Compound; Symmetry; System; Method; Remark; E_form [eV]
In2AlN2As; P3m1; neutral missing N atom (next to 4 In), 24-atom supercell, referenced to the pure elements; DFT (LDA); doubtful: it includes the strain energy of another functional's geometry; 2.01
ScAgCuAl; F-43m; neutral Ag-on-Al antisite defect, 32-atom supercell, referenced to the pure elements; MS-B86bl; doubtful: it includes the strain energy of another functional's geometry; 0.85
Ca2VO3; Immm; neutral vanadium-on-Ca antisite defect, 36-atom supercell, referenced to the pure elements; r2SCAN-L; doubtful: it includes the strain energy of another functional's geometry; 2.48
TiIrGe; Pnma; neutral H interstitial, 24-atom supercell, referenced to the pure elements; r2SCAN+rVV10; -; 0.25
Mg3Pt12Ge; P4/mmm; neutral Ge-on-Pt antisite defect (site 2 of 5), 32-atom supercell, referenced to the pure elements; PET-OMAD-S (machine-learned potential); -; 0.43
B2 W0.5Mo0.5; Pm-3m; neutral missing W atom, 32-atom supercell, Mo-rich conditions; PET-MAD-S 1.6 (machine-learned potential); -; 2.59
ordered TiMoS3.5Te0.5; P3m1; neutral missing S atom (site 4 of 7), 36-atom supercell, referenced to the pure elements; MACE-MPA-0 (machine-learned potential); doubtful: it includes the strain energy of another functional's geometry; 2.47
In4HgTe3; P2/c; neutral Hg-on-In antisite defect (next to 2 Hg and 4 Te), 32-atom supercell, referenced to the pure elements; DFT-PBEsol; -; 0.21
NbWTe4; P-3m1; neutral missing Nb atom, 48-atom supercell, referenced to the pure elements; rVV10; -; 2.08
Sr4Te3; R-3m; neutral missing Te atom (site 2 of 2), 28-atom supercell, Sr-rich conditions; MACE-MPA-0+D3(BJ) (machine-learned potential); -; 0.62
Hf2WGa2; P4/mbm; neutral W-on-Hf antisite, 30-atom cell, from the pure elements; DFT (LDA); doubtful: it includes the strain energy of another functional's geometry; 1.50
Ti5V3C4; Cm; neutral missing vanadium atom (site 2 of 3), 36-atom supercell, referenced to the pure elements; DFT (r2SCAN); -; 4.46